RPBE+D4 run on O diffusion along the coincidence interface of Rh(111) with two sheets of graphene, cell matching 13:16, misorientation 13.9°, strain on graphene -1.6%/-1.6% (remark: the same calculation in r2SCAN missed its lab check; an idealized interface; its dispersion energy is unsure) finished: barrier to interstitial diffusion of O along [-101] = 0.86 eV, barrier to interstitial diffusion of O along [1-21] = 0.86 eV